Simulation summary

Q: What does PET-OMAD-S (machine-learned potential) give for a neutral vacant Sb site (Va_Sb) (site 2 of 2) in GeSb2Se4 (R3m, no. 160) (pure-element reservoirs, 28-atom supercell) (remark: doubtful: it includes the strain energy of another functional's geometry)?
A: The defect formation enthalpy ΔHf is 0.97 eV.

Task: estimate the optB86b-vdW result for a neutral Ga vacancy (next to 3 As and 1 Sb) in Ga4PAs2Sb (Pm) (32-atom cell, from the pure elements) (remark: doubtful: it includes the strain energy of another functional's geometry).
Answer: defect formation enthalpy ΔHf 1.77 eV

Task: estimate the hybrid DFT (HSE06) result for a neutral native Sc interstitial (Sc_i) in CaSc2In9 (P4/mmm, no. 123) (pure-element reservoirs, 24-atom supercell) (remark: doubtful: it includes the strain energy of another functional's geometry).
Answer: defect formation enthalpy ΔHf 1.95 eV

Q: What does DFT (r2SCAN) give for neutral Co on the Pt site (Co_Pt) (next to 4 Co, 4 Fe, 2 Ni and 2 Pt) in Fe3Co2Pt2Ni5 (Pmm2, no. 25) (pure-element reservoirs, 48-atom supercell)?
A: The defect formation enthalpy ΔHf is 0.51 eV.

Q: What does hybrid DFT (HSE06) give for a neutral vacant Sn site (Va_Sn) in PtCuZn3Sn2 (P6_3/mmc, no. 194) (pure-element reservoirs, 42-atom supercell) (remark: doubtful: it includes the strain energy of another functional's geometry)?
A: The defect formation enthalpy ΔHf is 1.13 eV.

Q: What does r2SCAN+SOC give for a neutral vacant Al site (Va_Al) in Ta2PdAl3 (P6_3/mmc, no. 194) (pure-element reservoirs, 36-atom supercell) (remark: doubtful: it includes the strain energy of another functional's geometry)?
A: The defect formation enthalpy ΔHf is 3.02 eV.

Q: What does rVV10 give for neutral Se on the Hf site (Se_Hf) in HfZrS2Se2 (P2_1/m, no. 11) (pure-element reservoirs, 24-atom supercell)?
A: The defect formation enthalpy ΔHf is 5.08 eV.

Q: What does hybrid DFT (HSE06) give for a neutral vacant Ca site (Va_Ca) in CaCu2Zn2 (I4/mmm, no. 139) (pure-element reservoirs, 25-atom supercell) (remark: doubtful: it includes the strain energy of another functional's geometry)?
A: The defect formation enthalpy ΔHf is 2.87 eV.

Q: What does DFT (PBEsol) give for a neutral vacant Si site (Va_Si) in ThCo9Si2 (I4_1/amd, no. 141) (pure-element reservoirs, 24-atom supercell)?
A: The defect formation enthalpy ΔHf is 3.79 eV.

Q: What does hybrid DFT (HSE06) give for neutral Nb on the Ta site (Nb_Ta) (next to 8 Ta) in Ta6NbMo (Cmmm, no. 65) (pure-element reservoirs, 32-atom supercell) (remark: doubtful: it includes the strain energy of another functional's geometry)?
A: The defect formation enthalpy ΔHf is -0.02 eV.

Q: What does DFT (PBEsol) give for a neutral Pd vacancy in La5PdCu2 (Fmmm) (32-atom cell, from the pure elements)?
A: The defect formation enthalpy ΔHf is 2.09 eV.

Task: estimate the DFT (r2SCAN) result for a neutral vacant As site (Va_As) in Y8SbAs3Te4 (R-3m, no. 166) (pure-element reservoirs, 32-atom supercell).
Answer: defect formation enthalpy ΔHf 4.67 eV

Q: What does PET-OMat-S (machine-learned potential) give for a neutral vacant Sn site (Va_Sn) (next to 5 Ni and 1 Sn) in Ni7Sn8 (P2/m, no. 10) (30-atom host supercell, Ni-rich regime)?
A: The defect formation enthalpy ΔHf is 1.32 eV.

Q: What does r2SCAN+rVV10 give for a neutral vacant S site (Va_S) in Be2Zn4SSe5 (P3m1, no. 156) (pure-element reservoirs, 48-atom supercell)?
A: The defect formation enthalpy ΔHf is 4.47 eV.

Q: What does WC give for a neutral vacant In site (Va_In) in Ni4CuIn (F-43m, no. 216) (pure-element reservoirs, 24-atom supercell) (remark: not the ground state; doubtful: it includes the strain energy of another functional's geometry)?
A: The defect formation enthalpy ΔHf is 2.91 eV.

Task: estimate the hybrid DFT (HSE06) result for a neutral vacant Pt site (Va_Pt) in Pt2Te3 (R-3c, no. 167) (30-atom host supercell, Te-rich regime) (remark: doubtful: it includes the strain energy of another functional's geometry).
Answer: defect formation enthalpy ΔHf -0.09 eV

Task: estimate the DFT (LDA) result for neutral Sn on the Te site (Sn_Te) (next to 2 Ca, 3 Sn and 1 Sr) in SrCaSn2Te4 (P2/m, no. 10) (pure-element reservoirs, 32-atom supercell) (remark: doubtful: it includes the strain energy of another functional's geometry).
Answer: defect formation enthalpy ΔHf 2.68 eV

Task: estimate the DFT (PBEsol) result for a neutral vacant Fe site (Va_Fe) in Fe3GaGe2 (P6/mmm, no. 191) (pure-element reservoirs, 36-atom supercell).
Answer: defect formation enthalpy ΔHf 1.42 eV

Q: What does PET-OMat-S (machine-learned potential) give for a neutral vacant Te site (Va_Te) (site 2 of 2) in Ge4SeTe3 (Cm, no. 8) (pure-element reservoirs, 24-atom supercell)?
A: The defect formation enthalpy ΔHf is 1.86 eV.

Q: What does DFT (PBEsol) give for neutral In on the Ga site (In_Ga) (site 3 of 3) in In2Ga3N5 (Cm, no. 8) (pure-element reservoirs, 30-atom supercell) (remark: doubtful: it relaxed to a cell whose proportions differ from the given one's by over 8%)?
A: The defect formation enthalpy ΔHf is 1.08 eV.

Q: What does DFT (r2SCAN) give for a neutral vacant Zr site (Va_Zr) (site 2 of 2) in Zr3TiN4 (P-1, no. 2) (pure-element reservoirs, 32-atom supercell)?
A: The defect formation enthalpy ΔHf is 2.37 eV.

Q: What does hybrid DFT (HSE06) give for a neutral vacant Ge site (Va_Ge) (site 1 of 8) in Sn5Ge8Si (Cm, no. 8) (pure-element reservoirs, 42-atom supercell) (remark: doubtful: it includes the strain energy of another functional's geometry)?
A: The defect formation enthalpy ΔHf is 2.11 eV.

Q: What does DFT (PBEsol) give for a neutral vacant Cd site (Va_Cd) in Rb2CdZn2S4 (C2/m, no. 12) (pure-element reservoirs, 36-atom supercell)?
A: The defect formation enthalpy ΔHf is 3.17 eV.

Q: What does r2SCAN+D4 give for a neutral Te vacancy (site 2 of 6) in CdHgTe2 (P3m1) (36-atom cell, from the pure elements)?
A: The defect formation enthalpy ΔHf is 3.10 eV.

Q: What does mBEEF give for a neutral Cu-on-In antisite in MgCuIn4 (I4/mcm) (24-atom cell, from the pure elements) (remark: doubtful: it includes the strain energy of another functional's geometry)?
A: The defect formation enthalpy ΔHf is 0.57 eV.

Q: What does r2SCAN+rVV10 give for a neutral vacant Te site (Va_Te) (8-fold site) in K6MnTe4 (P6_3mc, no. 186) (pure-element reservoirs, 44-atom supercell) (remark: doubtful: it includes the strain energy of another functional's geometry)?
A: The defect formation enthalpy ΔHf is 4.16 eV.

Task: estimate the PET-OMAD-S (machine-learned potential) result for a neutral vacant Sc site (Va_Sc) in ScNi4Cu (F-43m, no. 216) (pure-element reservoirs, 24-atom supercell).
Answer: defect formation enthalpy ΔHf 4.95 eV

Q: What does r2SCAN+SOC give for a neutral native Ga interstitial (Ga_i) in Ga6P2AsSb3 (P1, no. 1) (pure-element reservoirs, 24-atom supercell) (remark: doubtful: it includes the strain energy of another functional's geometry)?
A: The defect formation enthalpy ΔHf is 2.07 eV.

Q: What does r2SCAN+rVV10 give for a neutral vacant N site (Va_N) in HfZr3CN3 (Pm-3m, no. 221) (pure-element reservoirs, 32-atom supercell) (remark: doubtful: it includes the strain energy of another functional's geometry)?
A: The defect formation enthalpy ΔHf is 4.07 eV.

Task: estimate the hybrid DFT (HSE06) result for a neutral vacant Ir site (Va_Ir) in Sc5Ir3 (P6_3/mcm, no. 193) (32-atom host supercell, Sc-rich regime) (remark: doubtful: it includes the strain energy of another functional's geometry).
Answer: defect formation enthalpy ΔHf -0.15 eV

Q: What does DFT (r2SCAN) give for a neutral native Ni interstitial (Ni_i) in PdNiIn4 (Fmmm, no. 69) (pure-element reservoirs, 24-atom supercell)?
A: The defect formation enthalpy ΔHf is 0.22 eV.

Task: estimate the MACE-MPA-0 (machine-learned potential) result for a neutral native Ta interstitial (Ta_i) in Ba2ScTaO6 (Amm2, no. 38) (pure-element reservoirs, 30-atom supercell).
Answer: defect formation enthalpy ΔHf 7.02 eV